Computed values

| formula | system | method | remark | quadrupole coupling C_Q of ¹¹⁵In [MHz] | field-gradient asymmetry η |
|---|---|---|---|---|---|
| amorphous form of InGaZnO₄ | In atom (bonded to 5 O; 3.88 Å from the defect) at an O vacancy (charge 0; the missing O was bonded to 1 Ga and 3 Zn; nearest metals Zn at 1.7 Å, Zn at 1.8 Å, Ga at 1.8 Å, Zn at 2.6 Å and In at 3.4 Å) | r2SCAN | such values missed their lab check, which had only other elements; a learned potential made the glass | 256 | 0.22 |